{"formula": "tetragonal Sr2Eu2As2O", "sg": "I4/mmm", "xc": "r2SCAN+rVV10", "first-neighbor distance r(Eu–O) [Å]": 2.38, "first-neighbor distance r(Sr–O) [Å]": 2.79, "first-neighbor distance r(Sr–As) [Å]": 3.13}
{"formula": "tetragonal Sc5Rh4Au", "sg": "P4/mmm", "xc": "DFT-r2SCAN", "first-neighbor distance r(Sc–Rh) [Å]": 2.78, "first-neighbor distance r(Sc–Au) [Å]": 2.93}
{"formula": "monoclinic VFe6Al5", "sg": "C2/m", "xc": "DFT-r2SCAN", "first-neighbor distance r(Fe–Al) [Å]": 2.45, "first-neighbor distance r(V–Fe) [Å]": 2.48}
{"formula": "trigonal Tl3PbZn2F9", "sg": "P-3m1", "xc": "DFT-r2SCAN", "first-neighbor distance r(Zn–F) [Å]": 1.99, "first-neighbor distance r(Pb–F) [Å]": 2.42, "first-neighbor distance r(Tl–F) [Å]": 2.84}
{"formula": "tetragonal Sc2Ni2Ag", "sg": "P4/mbm", "xc": "DFT-r2SCAN", "smallest nickel–nickel separation d_min [Å]": 2.48, "first-neighbor distance r(Sc–Ni) [Å]": 2.62, "first-neighbor distance r(Ni–Ag) [Å]": 2.78}
{"formula": "orthorhombic TiSb", "sg": "Cmcm", "xc": "DFT-r2SCAN", "first-neighbor distance r(Ti–Sb) [Å]": 2.69}
{"formula": "TaNb4S8", "sg": "P63/mmc", "xc": "DFT-r2SCAN", "first-neighbor distance r(Nb–S) [Å]": 2.45, "first-neighbor distance r(Ta–S) [Å]": 2.47}
{"formula": "monoclinic Rb2NpSnTe4", "sg": "P2/m", "xc": "r2SCAN+rVV10", "first-neighbor distance r(Np–Te) [Å]": 3.04, "first-neighbor distance r(Sn–Te) [Å]": 3.16, "first-neighbor distance r(Rb–Te) [Å]": 3.59}
{"formula": "orthorhombic CaMgAuIn", "sg": "Amm2", "xc": "DFT-r2SCAN", "first-neighbor distance r(Mg–Au) [Å]": 2.75, "first-neighbor distance r(Au–In) [Å]": 2.86, "first-neighbor distance r(Ca–Au) [Å]": 2.97}
{"formula": "rhombohedral Ce8Re13B12", "sg": "R-3m", "xc": "DFT-r2SCAN", "smallest boron–boron separation d_min [Å]": 1.83, "first-neighbor distance r(Re–B) [Å]": 2.19, "smallest rhenium–rhenium separation d_min [Å]": 2.50, "first-neighbor distance r(Ce–B) [Å]": 2.80}
{"formula": "monoclinic Na3Cd2RhO6", "sg": "C2/m", "xc": "DFT-r2SCAN", "first-neighbor distance r(Rh–O) [Å]": 1.97, "first-neighbor distance r(Cd–O) [Å]": 2.29, "first-neighbor distance r(Na–O) [Å]": 2.32}
{"formula": "monoclinic Cu3Sn4", "sg": "C2/m", "xc": "DFT-r2SCAN", "first-neighbor distance r(Cu–Sn) [Å]": 2.65, "smallest copper–copper separation d_min [Å]": 2.68}
{"formula": "trigonal MnIr3Al2", "sg": "P-3m1", "xc": "DFT-r2SCAN", "first-neighbor distance r(Ir–Al) [Å]": 2.58, "first-neighbor distance r(Mn–Ir) [Å]": 2.61}
{"formula": "Ba2Ag2Zn15", "sg": "R-3m", "xc": "DFT-r2SCAN", "smallest zinc–zinc separation d_min [Å]": 2.63, "first-neighbor distance r(Ag–Zn) [Å]": 2.82, "first-neighbor distance r(Ba–Ag) [Å]": 3.22}
{"formula": "triclinic Cu3MgV4O14", "sg": "P1", "xc": "DFT-r2SCAN", "first-neighbor distance r(V–O) [Å]": 1.64, "first-neighbor distance r(Cu–O) [Å]": 1.89, "first-neighbor distance r(Mg–O) [Å]": 1.99}
{"formula": "BaCu8Mg2V6O26", "sg": "Pm", "xc": "r2SCAN+U", "first-neighbor distance r(V–O) [Å]": 1.65, "first-neighbor distance r(Cu–O) [Å]": 1.91, "first-neighbor distance r(Mg–O) [Å]": 2.00, "first-neighbor distance r(Ba–O) [Å]": 2.67}
{"formula": "monoclinic BaPd3Sb2", "sg": "C2/m", "xc": "DFT-r2SCAN", "first-neighbor distance r(Pd–Sb) [Å]": 2.58, "first-neighbor distance r(Ba–Pd) [Å]": 3.57}
{"formula": "orthorhombic Y6Rh5Ir", "sg": "Cmmm", "xc": "DFT-r2SCAN", "first-neighbor distance r(Y–Ir) [Å]": 2.95, "first-neighbor distance r(Y–Rh) [Å]": 2.95}
{"formula": "MgMoF5", "sg": "C2/c", "xc": "r2SCAN+U", "first-neighbor distance r(Mg–F) [Å]": 1.91, "first-neighbor distance r(Mo–F) [Å]": 2.04}
{"formula": "orthorhombic Ti5Ge", "sg": "Cmmm", "xc": "DFT-r2SCAN", "first-neighbor distance r(Ti–Ge) [Å]": 2.75, "smallest titanium–titanium separation d_min [Å]": 2.75}
{"formula": "orthorhombic La4AlSn8", "sg": "Pmm2", "xc": "DFT-r2SCAN", "first-neighbor distance r(Al–Sn) [Å]": 2.61, "smallest tin–tin separation d_min [Å]": 2.94, "first-neighbor distance r(La–Sn) [Å]": 3.28, "first-neighbor distance r(La–Al) [Å]": 3.47}
{"formula": "triclinic C24H38N4NiO4P2S4", "sg": "P-1", "xc": "r2SCAN+rVV10", "first-neighbor distance r(H–C) [Å]": 1.08, "first-neighbor distance r(N–C) [Å]": 1.29, "smallest carbon–carbon separation d_min [Å]": 1.38, "first-neighbor distance r(C–O) [Å]": 1.47, "first-neighbor distance r(P–O) [Å]": 1.58, "first-neighbor distance r(P–S) [Å]": 1.99}
{"formula": "trigonal Ra3CdSi2O8", "sg": "P-3m1", "xc": "DFT-r2SCAN", "first-neighbor distance r(Si–O) [Å]": 1.60, "first-neighbor distance r(Cd–O) [Å]": 2.32, "first-neighbor distance r(Ra–O) [Å]": 2.59}
{"formula": "monoclinic La2NiPt", "sg": "P21/m", "xc": "DFT-r2SCAN", "first-neighbor distance r(Ni–Pt) [Å]": 2.86, "first-neighbor distance r(La–Ni) [Å]": 3.00}